First-principles data

Rb2SiS3 (C2/m)
functional: perturbation theory for the dielectric response (r2SCAN)
optical dielectric constant entering the Fröhlich polaron model: 3.30

CuLaSe2 (P21/c, No. 14)
functional: DFT (r2SCAN)
optical dielectric constant entering the Fröhlich polaron model: 9.28
zero-frequency permittivity ε(0) used in polaron modelling: 19.1
average energy of the polar LO modes: 22 meV